Computed values

We ran DFT (PBEsol) on Hf$_2$Zr$_4$AgAu in P4/mmm and found that its computed band gap is 0.00 eV.

We ran r²SCAN+D3(BJ)-ATM on the NaLiZnSe2 (001) surface in C2/m, monoclinic (7.9 Å thick film) and found that its computed band gap is 2.40 eV.

We ran HSE06 hybrid DFT on SrPbBaBN$_3$ in I4/mmm and found that its computed band gap is 0.87 eV.

We ran HSE06 hybrid DFT on the Ti$_2$RuNi$_2$Al$_5$(101) surface in P4/mmm (11.4 Å thick film) and found that its computed band gap is 0.00 eV.